{"compound": "Al6CoIr3", "space_group": "P3m1", "method": "PBE", "density of states within about 0.2 eV of the Fermi level [states/eV per atom]": 0.578}
{"compound": "Pd9Fe", "space_group": "P-6m2", "method": "EAM (force field)", "remark": "without LO-TO splitting", "highest zone-center phonon frequency [cm-1]": 231}
{"compound": "Ga2SeS", "system": "sheet", "method": "PBEsol", "formation energy [eV/atom]": -0.60}
{"compound": "Al3CuPtIr", "space_group": "Pmmm", "method": "PET-OMAD-S (machine-learned potential)", "remark": "without LO-TO splitting", "highest zone-center phonon frequency [cm-1]": 391}